DFT results

With r²SCAN, we obtain for substitutional Fe on the Si site at the Si-core 30° Shockley partial in the basal plane of carborundum (space group P63mc) (4H polytype, Burgers vector 1/3⟨1-100⟩, line along ⟨11-20⟩, glide plane (0001), core structure: glide set, with its core atoms paired along the line, one defect per 12.3 Å of line) (remark: this method missed its lab check in Si) a binding energy to the dislocation (positive = attractive) for a mid-gap Fermi level, charge state 0 at the core and -1 in the bulk of 1.03 eV, a dislocation binding energy of the defect with charge +1, positive if attractive of 1.76 eV, a dislocation binding energy of the defect with charge 0, positive if attractive of 1.49 eV, a dislocation binding energy of the defect with charge -1, positive if attractive of 0.65 eV and a dislocation binding energy of the defect with charge -2, positive if attractive of 0.66 eV. With r²SCAN, we obtain for a Ga atom (bonded to 5 O; 3.82 Å from the defect) at an O vacancy holding one H (charge +1; as H on metal; the missing O was bonded to 1 In and 3 Ga; nearest metals Ga at 1.9 Å, Ga at 2.1 Å, Ga at 2.5 Å, In at 2.5 Å and Ga at 3.2 Å) in amorphous In-Ga-Zn oxide (In:Ga:Zn = 1:4:1) (remark: such values missed their lab check; a learned potential made the glass) a ⁷¹Ga C_Q of 28.1 MHz and an asymmetry ηQ of the quadrupole coupling tensor of 0.28. Calculations on an O atom (bonded to 2 In and 1 Ga; 2.74 Å from the defect) at interstitial H (charge -1; as H on metal; nearest metals In at 1.7 Å, Ga at 2.4 Å, Ga at 2.9 Å, In at 2.9 Å and In at 3.2 Å) in In-Ga-Zn oxide (amorphous, 3:1:1 metal atomic ratio) with r²SCAN (remark: not checked against measurements; a learned potential made the glass; usually not the lowest form at this charge; without the cell's charged background, about 0.2 eV higher per unit of positive charge; with the core hole its sign may differ) yield an initial-state ΔBE(O 1s) vs. the O mean in the defect-free film of -0.40 eV and an O 1s binding energy shift in the initial-state approximation, relative to the same atom without the defect of -0.43 eV. With ωB97X-D3(BJ), we obtain for the W(OH)3Cl2 + H2O → W(OH)4Cl + HCl TS (protolysis, gas phase) (on the doublet potential energy surface) (remark: a structure keeps a stray imaginary mode) a breaking W–Cl bond length of 2.74 Å, a W–Cl Mayer BO (bond being broken) of 0.39, a breaking H–O bond length of 1.34 Å, a H–O Mayer BO (bond being broken) of 0.27, an interatomic distance R(W-O) of the incipient bond of 2.00 Å and a Mayer bond order of the forming W-O bond of 0.78. With rev-vdW-DF2, we obtain for the band of the rock of CH3 bonded to N (one mode per cell) at the reacting site after the step O-H* + (O)2Hf(NEtMe)2* → (O)3Hf(NEtMe)* + HNEtMe (earlier: Hf(NEtMe)4 binds at O-H and loses NEtMe as HNEtMe, then the grafted group loses NEtMe as HNEtMe to another O-H) on a-SiO2 (4.1 OH/nm²) (cell area 1.5 nm²) (remark: such values missed their lab check in r2SCAN+rVV10; one small patch, and a learned potential made the glass; the product may have lower forms) a harmonic frequency ω of 1094 1/cm. With HSE06 on r²SCAN geometries, we obtain for a Zn atom (bonded to 5 O at 2.00 to 2.28 Å) in amorphous In-Ga-Zn oxide (In:Ga:Zn = 3:2:1) (defect-free, quenched sample 5) (remark: such values missed their lab check; a learned potential made the glass) a ⁶⁷Zn quadrupole coupling constant (C_Q) of 22.2 MHz. With r²SCAN ΔSCF on r²SCAN+rVV10 geometries, we obtain for a C atom (in CHO2; bonded to H and 2 O) of reacted HCOOH (split into CHO2 (on Hf) and H (on O)) on clean monoclinic HfO2(001) slab (adsorbate coverage of 0.95 per nm²) (remark: not checked against measurements; the surface is metastable, as it has a lower form; other products may be lower; less sure, as electrons probably drifted into a level that the hole pulls down) a C 1s XPS peak shift on the binding-energy scale (zero at C bonded to H and 2 O in gas-phase HCOOH) of -0.89 eV and a final-state relaxation contribution to the C 1s core-level binding-energy shift vs. gaseous HCOOH (C bonded to H and 2 O) of -2.31 eV. Calculations on O vacancy with added H near the amorphous HfO2/amorphous SiO2 interface (z = 0.8 Å into amorphous SiO2, with z = 0 at interface 1) with HSE (remark: one site in one model; not checked against measurements) yield a binding energy Eb referenced to an isolated H atom, positive for a bound state, with the defect charge unchanged at +1 of 3.46 eV, a binding energy Eb referenced to an isolated H atom, positive for a bound state, with the defect charge unchanged at 0 of 0.35 eV and an energy released on binding a free H atom, with the Fermi level at mid-gap of amorphous HfO2 of 2.14 eV. With r²SCAN+rVV10, we obtain for a V_S–N complex near the a-SiO2/1L-MoS2 interface (1.5 Å from interface 1 in monolayer MoS2) (remark: one site in one model; not checked against measurements) a passivation energy with atoms taken from or released to N2 molecules, EF at mid-gap of 1L MoS2 (negative exothermic) of -1.31 eV and a passivation reaction energy (negative if exothermic) from NH3, releasing 3/2 H2 (Fermi level at mid-gap of monolayer MoS2) of -0.32 eV. With HSE, we obtain for Li on the Al site in α-aluminum(III) oxide (N↑ − N↓ equivalent to 0 μB at q = 0 and 1 μB at q = -1) (remark: one vibration describes it poorly; from an extrapolated curve; such values missed their lab check) a HR factor, q = 0, starting at the q = -1 geometry of 20. Calculations on the reaction Ru(CH2CHCH2)2(cod)* → Ru(CH2CHCH2)(cod)* + CH2CHCH2* on Ru(0001) precovered with 7.5 CO per nm² (1.59 nm² cell, cod: 1,5-cyclooctadiene) with rev-vdW-DF2 (remark: this method missed its lab check on clean surfaces' barriers; the barrier may be too high, as the path starts above the reactants' lowest state; the saddle has no imaginary mode on a rigid slab; a lower path may have been missed; any barrier to entering the layer is left out; the saddle is mainly another motion than the bond's breaking) yield an Ea,app (from the gas-phase reactant) of -0.98 eV. Calculations on C on Sn's site in Zn2SnO4 (space group P4122) (in the growth that favours it most, with chemical potentials relative to the elements of 0 eV for C and -1.03 eV for Sn) with r²SCAN with HSE06 band edges (remark: not checked against measurements) yield a defect formation energy ΔHD,q (q = 0, EF = EV) of 2.62 eV and an E_form (EF at midgap) of 2.62 eV. Calculations on an O atom (bonded to 4 Ga; 3.76 Å from the defect) at an O vacancy (charge 0; the missing O was bonded to 3 Ga; nearest metals Ga at 1.4 Å, Ga at 1.7 Å, Ga at 2.8 Å, Ga at 3.1 Å and Ga at 3.3 Å) in amorphous In-Ga-O with In:Ga = 1:5 with HSE06 on r²SCAN geometries (remark: such values missed their lab check; a learned potential made the glass; includes a lasting rearrangement of the glass) yield an oxygen-17 quadrupolar coupling C_Q of -2.29 MHz. Calculations on SiFI2* dissociation to SiI2* + F* on the CoSi2(110) surface exposing both Co and Si with optB88-vdW//rev-vdW-DF2 (remark: not checked against measurements; an adsorbate has partly split) yield an energy of reaction with all species adsorbed separately of 0.28 eV. With HSE06 ΔSCF on r²SCAN+rVV10 geometries, we obtain for a C atom (bonded to 3 H and N; C-N 1.46 Å) of intact adsorbed Zr(NMe2)4 on clean monoclinic ZrO2(-111) slab (adsorbate coverage of 0.75 per nm²) (remark: its lab check passed, but had no case like this; at best metastable, as a reacted form is lower) a binding energy Eb of the carbon 1s level with respect to the vacuum level of the surface without adsorbates (calibrated to one measured line) of 290.74 eV. With PBEsol on HSE06 geometries, we obtain for the complex formed by S on the N site and Li on the Ga site in hexagonal gallium mononitride (q = +1, S = 1, approx. Cs point group) a total spin population on the Ga atoms of 0.02 electrons, a total spin population on the Li atoms of 0.04 electrons, a total spin population on the N atoms of 1.86 electrons and a total spin population on the S atoms of 0.09 electrons. Calculations on one Ne atom in vitreous InGaZnO4 (at one cell's bottleneck, in a ring of 2 Ga, 2 In, 1 Zn and 5 O atoms, centred 1.46 Å from the nearest atom of the undisturbed glass, closest contact Ne to O 2.22 Å) with PBE0-D3(BJ) on r²SCAN+rVV10 geometries (remark: not checked against measurements; a learned potential made the glass; bonds of the glass change; the top is approximate, as no saddle converged) yield a permeation barrier (highest point on the lowest-barrier path through the glass, relative to the free gas) of 2.59 eV and a diffusion barrier (highest point on the lowest-barrier path through the glass, relative to the lowest-energy site) of 2.11 eV. With rev-vdW-DF2, we obtain for an ordered monolayer of the sulfonic acid C18H38O3S (R-SO3H → RSO3* + ½ H2, R = octadecyl) on bare Pt(111) (5 molecules per nm², 1 per cell) (remark: this kind of calculation missed its lab check; such tilts were far too large; includes a rearrangement of the surface) a tail tilt angle θ from the surface normal of 34 degrees. With HSE06-D3(BJ)//r²SCAN+rVV10 with a ωB97M-V cluster correction, we obtain for the etch step (*Si)3Si(OH) + HF(g) → (*Si)2SiF(OH) + *SiH (HF breaking the Si-Si back bond) on Si(111), with one OH on each top Si atom (1.15 nm² cell) (remark: not checked against measurements) an initial-state adsorption energy Ead (negative for binding) of -0.71 eV and an energy of the product state with respect to the non-interacting reactants of -0.81 eV. Calculations on HF2⁻(aq) with NH4⁺(aq) cleaving the Si-Si bond of SiF-Si at a corner of a ten-atom silicon cluster capped with H modelling a (111) surface (associative reaction path, 1 M etchant as a preformed complex, 3 added explicit waters) with ωB97M-V/SMD//B3LYP-D4 (remark: this method missed its lab check; no saddle was found, so a constrained structure stands in for it) yield a Gibbs free energy of TS2 (Si–Si bond cleavage) relative to the separated reactants at 25 °C of 82.9 kJ mol⁻¹. With r²SCAN, we obtain for an O atom (bonded to 4 Zn at 1.87 to 2.28 Å) in amorphous Ga-Zn-O with Ga:Zn = 1:1 (melt-quench model no. 4, without defects) (remark: such values missed their lab check; a learned potential made the glass) an oxygen-17 quadrupolar coupling C_Q of -3.21 MHz and an asymmetry ηQ of the quadrupole coupling tensor of 0.61. Calculations on interstitial O near the interface of orthorhombic Hf0.5Zr0.5O2(100) on amorphous SiO2 (0.4 Å into the orthorhombic Hf0.5Zr0.5O2 from interface 1, bonded to 1 Hf + 2 O at charge +2, bonded to 1 Hf + 1 Si + 1 Zr at charge -2) with TASK (remark: one site in one model; the defect moves or rebonds away from this site; the same calculation in HSE06 missed its lab check) yield an ε(0/-2) above the valence band of orthorhombic-phase Hf0.5Zr0.5O2 of 1.14 eV. With DD-r²SCAN + one-dimensional multiphonon theory with HSE06 coupling, we obtain for the complex formed by an O monovacancy and Ga on the Hf site in ordered Hf0.5Zr0.5O2 (space group Pc) (O site, CN = 2 Hf + 1 Zr, ⟨d⟩ = 2.11 Å, M = 0 μB (q = -1) and 1 μB (q = -2)) (remark: such values missed their lab check badly, and real capture can be far faster) an electron capture cross section by direct multiphonon emission at 300 K for the defect in charge state -1 of 4e-16 cm². Calculations on an ordered monolayer of the carboxylic acid C13H26O2 (R-COOH → RCOO* + ½ H2, R = dodecyl) on pristine (001) surface of β-Mo2N (packing density 5.54 molecules/nm², 1 per supercell) with BEEF-vdW on rev-vdW-DF2 geometries (remark: this kind of calculation missed its lab check; r2SCAN+rVV10's magnetism here may be an artefact; such changes were mostly too negative) yield a ΔWF upon coating of -0.80 eV.